When the (100) surface plane of ordered Ga0.2Al0.8As [Imm2] (8.0-Å-thick slab) is calculated with PBE, the ionization potential is 5.16 eV.